Computed values

| crystal | space group | case | method | remark | result |
|---|---|---|---|---|---|
| Sr2Sb | I4/mmm | Pb substituting for Sb, 1 in 10 | LDA | - | computed energy gap between occupied and unoccupied states 0.000 eV |
| SrMnF5 | C2/c | - | HSE06 | not the ground state | computed energy gap between occupied and unoccupied states 3.318 eV; maximum local spin moment 3.445 μ_B |